Formula, Symmetry, Method, Result
Ca2GaF7, "Pnma, no. 62", hybrid DFT (HSE06), theoretical smallest direct gap 8.87 eV; theoretical fundamental gap including spin–orbit effects 8.87 eV
Ba3Ir, Cmmm, r2SCAN+rVV10, average Bader charge of Ba 0.67 e; average Bader charge of Ir -2.02 e
K2CePaSe4, "P2/m, no. 10", r2SCAN+rVV10, magnitude of ms(Ce) with SOC 1.12 μB; magnitude of ms(Pa) with SOC 1.25 μB; net spin moment with SOC 2.92 μB per formula unit
Tl3Bi2I9, "P21/c, no. 14", r2SCAN+rVV10, Bi–I nearest-neighbor distance 2.95 Å; Tl–I nearest-neighbor distance 3.45 Å